DFT results

[PBEsol] monoclinic SrCa5 (C2/m) (remark: doubtful: it includes the strain energy of another functional's geometry): formation energy from the elements = 0.02 eV/atom